Calculated properties

- NiAs-type PtSn (P63/mmc), -1.5% uniaxial strain along [0001], other dimensions held: DFT (PBEsol) density of states within about 0.2 eV of the Fermi level 0.358 states/eV per atom, mean Fermi velocity 10.24 10⁵ m/s, energy relative to the unstrained cell 4.765 meV/atom, uniaxial stress, positive in tension -5.101 GPa
- tetragonal La$_2$RuCuSb$_4$ (P-4m2), (100) plane strained biaxially by +1%, remaining dimensions unchanged: DFT (PBEsol) density of states within about 0.2 eV of the Fermi level 0.748 states/eV per atom, largest spin moment on one atom 0.000 μB
- trigonal Ga$_3$P$_2$As (P3m1): DFT (PBEsol) calculated band gap 1.2 eV
- trigonal ordered Si$_{0.25}$Ge$_{0.75}$ (P3m1), (0001) plane strained biaxially by +3%, remaining dimensions unchanged: GFN1-xTB (tight binding) calculated band gap 0.0 eV